{"compound": "wurtzite AlN", "space_group": "P63mc", "system": "C on N's site next to a vacancy of N, charge 0, Cs symmetry", "method": "HSE06 at r²SCAN's lattice", "⟨d(C–Al)⟩ over 3 Al neighbors of the defect C [Å]": 1.884}